DFT results

NaMnPaSe4 [Imma, no. 74] by HSE06 hybrid DFT -> calculated least direct gap 2.01 eV, calculated band gap with spin-orbit coupling 1.78 eV
Co5FeS8 [F-43m, no. 216] by r2SCAN meta-GGA -> calculated least direct gap 0.32 eV
CaMgGe2O6 [C2/c] by GW (G0W0@r2SCAN) -> calculated least direct gap 6.44 eV, quasiparticle weight at valence top 0.78, quasiparticle weight at conduction bottom 0.85, calculated band gap with spin-orbit coupling 6.31 eV, calculated least direct gap with spin-orbit coupling 6.44 eV
Yb2MgOsO6 [R-3, no. 148] by HSE06 hybrid DFT -> calculated least direct gap 0.89 eV